DFT results

* AuCrGeS$_4$ (P2/m): r²SCAN, averaged at 300 K average hole effective mass 0.61 m_e